With r2SCAN, we obtain for BeHF (I212121) a mean electronic relative permittivity of 2.077 and a long-wavelength refractive index (mean over directions) of 1.441.

With OFR2, we obtain for GePt₂Si (Pmc2₁, #26) a density of states within about 0.4 eV of the Fermi level of 0.250 states/eV per atom.